DFT results

## baddeleyite-type HfO2, lanthanum atom occupying a hafnium lattice site neighboring a sulfur atom occupying an oxygen lattice site, charge +1, on the O site with 3 Hf at 2.04 to 2.14 Å, atom: Hf with 6 O at 2.03 to 2.26 Å and 1 S at 2.52 Å, 2.3 Å from the defect
r2SCAN results
ground-state partial charge on hafnium from Bader analysis: 2.54 e
change in Hf Bader charge relative to the perfect crystal: -0.11 e